First-principles data

crystal; symmetry; functional; result
tetragonal SnGaAu2Ca; P4/nmm, #129; r²SCAN; DOS(EF) (with SOC) 0.38 per eV per atom
cubic MnRu2Sb; Fm-3m, #225; r²SCAN; DOS(EF) (with SOC) 0.41 per eV per atom
AmIrIn; P-62m; r²SCAN; DOS(EF) (with SOC) 1.05 per eV per atom
hexagonal In3CuPt2La3; P-62m, #189; r²SCAN; DOS(EF) (with SOC) 0.51 per eV per atom
orthorhombic Sc5Sb2; Cmcm, #63; r²SCAN; DOS(EF) (with SOC) 0.88 per eV per atom
Ba2MgBi3; Pnma; r2SCAN+rVV10; DOS(EF) (with SOC) 0.34 per eV per atom
tetragonal GaPdIrSc; I-4m2, #119; r²SCAN; DOS(EF) (with SOC) 0.26 per eV per atom
orthorhombic PtNi2Ti; Cmcm, #63; r²SCAN; "DOS(EF) (with SOC) 0.23 per eV per atom; spin-orbit-corrected cohesive energy E_coh 5.39 eV per atom"
tetragonal NiLa2Sb4; P-4m2, #115; r2SCAN+rVV10; DOS(EF) (with SOC) 0.50 per eV per atom
Ta3Mo; P4/nmm; r²SCAN; DOS(EF) (with SOC) 1.08 per eV per atom
Na2PuZr2S6; C2/m; r²SCAN; DOS(EF) (with SOC) 0.34 per eV per atom
tetragonal Ru5Ta4Mg; P4/mmm, #123; r²SCAN; "DOS(EF) (with SOC) 0.60 per eV per atom; spin-orbit-corrected cohesive energy E_coh 6.65 eV per atom"
Pt9GaSn2; P4/mmm; r²SCAN; DOS(EF) (with SOC) 0.44 per eV per atom
orthorhombic PtRbGe2; Cmcm, #63; r²SCAN; DOS(EF) (with SOC) 0.39 per eV per atom
orthorhombic Au5Rh; Amm2, #38; r²SCAN; DOS(EF) (with SOC) 0.48 per eV per atom
orthorhombic Au2Y2Si3; Cmcm, #63; r²SCAN; DOS(EF) (with SOC) 0.26 per eV per atom